Computed values

single Cu adatom on one layer of pseudomorphic Ir on Rh(111) | transition-state theory on r2SCAN+rVV10 with PBEsol's prefactor (remark: not checked against measurements; the program warned about an electronic state; the slab's magnetism may be an artefact; the added element's arrangement is assumed) | rate per path of hopping in the easiest direction (25 °C) 4.5e+09 s⁻¹ | rate per path of hopping in the easiest direction (100 °C) 1.6e+10 s⁻¹ | rate per path of hopping in the easiest direction (250 °C) 6.4e+10 s⁻¹
single Cu adatom on Zn_1ML/Cu(100) (pseudomorphic) | transition-state theory on RPBE with r2SCAN+rVV10's prefactor (remark: not checked against measurements; the added element's arrangement is assumed) | rate per path of hopping in the easiest direction (25 °C) 890000 s⁻¹ | rate per path of hopping in the easiest direction (100 °C) 1.9e+07 s⁻¹ | rate per path of hopping in the easiest direction (250 °C) 6e+08 s⁻¹ | rate per path of hopping in the easiest direction (400 °C) 4.1e+09 s⁻¹